Calculated properties

The band of the bend of CH bonded to two C and Ru (mixed with the Si-O stretch of OH bonded to Ru and Si; the 5th highest in wavenumber of 5 such; 6 modes per cell) at the reacting site before the step O-Ru(C5H5)* + H2O + H2O → O-Ru(OH)* + CpH + H2O (earlier: RuCp2 binds at O-H and loses Cp as CpH) on alpha-cristobalite SiO₂ (101) surface carrying 4.9 × 10¹⁴ single silanols/cm² (supercell cross-section 1.6 nm²) was studied in DFT-PBEsol (remark: such values missed their lab check in r2SCAN+rVV10), where its intensity-weighted mean harmonic frequency equals 819 cm^-1.